Simulation summary

Formula  Symmetry  System  Theory  Remark  Result  expt.
Tb2Pd2Pb  P4/mbm  -  r²SCAN  -  elastic shear modulus 30 GPa; Young's modulus E 81 GPa  -
V3Ga2N  P4_132, no. 213  (1 1 0) slab  r²SCAN  -  work function φ 4.4 eV  -
MgCdZn2S4  P-4m2, no. 115  -  r²SCAN  -  volume per atom 22 Å³ per atom  -
HfRh  Cmcm, no. 63  -  r²SCAN  -  ρ_calc 13.32 g cm⁻³; formation energy with respect to competing phases 46 meV/atom; cohesive energy of the solid 6.80 eV/atom; N(EF) 0.53 per eV per atom  -
BeAl2C2  P-3m1, no. 164  -  HSE06 with spin-orbit coupling  -  calculated band-gap energy 1.9 eV  -
SrCa3Cu4N4  P-4m2, no. 115  gap: HSE06, wavelength: 589, thickness: 500  r²SCAN  -  calculated Kane parameter Ep for the transition across the lowest direct bandgap 0.00 eV  -
Zr3N4  C2/m, no. 12  -  r²SCAN  -  formation energy with respect to competing phases 14 meV/atom  -
chalcopyrite BeSiSb2  -  (2 1 3) slab  r2SCAN+rVV10  may be polar  surface formation energy 1.1 J/m²  -
Li2PaBr6  P-31m, no. 162  -  r2SCAN+rVV10  the magnetic order is undecided  maximum local magnetic moment 0.97 μB; saturation magnetic polarisation Js 0.05 T; energy of the lowest non-ferromagnetic order relative to the ferromagnetic state 0.0 meV per magnetic atom  -
Bi3In3O2F14  Pc, no. 7  -  r2SCAN+rVV10  -  net magnetic moment μ 0.0 Bohr magnetons per atom  -
Ba8As2S5  I4/mmm, no. 139  neutral sulfur vacancy (V_S), S-rich regime  r2SCAN+rVV10  -  defect formation enthalpy ΔHf 4.1 eV  -
LiPbGaF6  P-31c, no. 163  -  DD-r2SCANH with spin-orbit coupling  -  calculated band-gap energy 8.3 eV  -
Zn2GaO2(BO3)  Pbam  -  r²SCAN  -  net magnetic moment μ 0.0 Bohr magnetons per atom  -
Ti2CBi  R-3m, no. 166  -  r2SCAN+rVV10  -  volume per atom 16 Å³ per atom  -
LaPdZn  Pnma, no. 62  -  r²SCAN  -  formation energy per atom -0.7 eV/atom  -
Y8AlSb9  P-31m, no. 162  -  a learned potential, on a structure that the potential relaxed and DFT didn't  -  equilibrium volume V0 from ML force field relaxation only (no DFT relaxation) 28.45 Å³ per atom; E_f (MLIP energy and geometry, not DFT-relaxed) -1.141 eV/atom; ΔE_MLIP vs. competing phases (MLIP-relaxed, not DFT-relaxed) 88 meV/atom  -
Hf2ZnSbAs2  P-4m2, no. 115  -  LDA  -  B0 122 GPa  -
orthorhombic MgSiN2  Pna21  (210) surface  LDA  -  surface formation energy 2.4 J/m²  -
YMoB4  Pbam, no. 55  (2 1 1) slab  HSE06, as a correction to r2SCAN+rVV10  -  HSE06 ionization potential of the most stable surface 4.36 eV; electron affinity (EA) from the HSE06 hybrid functional 3.84 eV  -
WMoO6  P2_1/c, no. 14  (0 1 0) slab  r2SCAN+rVV10  -  depth of the valence band maximum below the vacuum level in semilocal DFT 8.86 eV; E_vac − E_CBM (semilocal DFT) 7.05 eV  -
Fe3GaC  R-3m, no. 166  -  r²SCAN  -  net magnetic moment μ 0.0 Bohr magnetons per atom  -
La2BN3  Cmcm, no. 63  -  HSE  -  calculated smallest direct band-gap energy Eg,dir 1.16 eV; calculated band-gap energy (incl. SOC) 0.85 eV  -
LiMnPO4  Imma, no. 74  -  r2SCAN+U  -  formation energy per atom -2.4 eV/atom  -
Pb2Ta2O7  C2  (001) surface  r2SCAN+rVV10  -  E_vac − E_VBM 5.0 eV  -
KBaVO4  Pnma, no. 62  -  GW (G0W0@r2SCAN)  -  calculated band-gap energy 6.7 eV  -
AsI3  P-3  -  r2SCAN+rVV10  -  ρ_calc 4.91 g cm⁻³; cohesive energy of the solid 2.05 eV/atom  AsI3 (R-3): cohesive energy = 1.76 eV per atom (heats of formation); AsI3 (hexagonal, R-3): density = 4.73 g/cm³ (298 K)
Ni9GeIr4Te25  P3, no. 143  (0001) slab  the study of adsorption in HSE06 (starting from r2SCAN's structures)  -  HSE06 ΔE_ads(H) -0.27 eV; HSE06 ΔE_ads(S) -0.25 eV; HSE06 adsorption energy difference ΔE_H* − ΔE_S* -0.01 eV  -
Ni3Ta7O20  Cmmm, no. 65  -  r²SCAN  -  B0 207 GPa  -
Sr4Th8Sn3Bi4Sb5  P3m1, no. 156  -  r2SCAN+rVV10  -  volume per atom 35 Å³ per atom  -
PbSc4Hf2O12  P-1  -  r²SCAN  -  volume per atom 12 Å³ per atom  -
Ni3V2O8  Cmce  -  HSE06 (on a learned potential's structures, which DFT didn't relax again where its forces were small, with any size correction from that potential's own relaxations, and in HSE06's lattice)  -  lowest barrier to long-range interstitial Cu migration with the HSE06 hybrid functional 0.74 eV  -
BiCuCl4  P2_1/c, no. 14  -  r²SCAN  -  volume per atom 28 Å³ per atom  -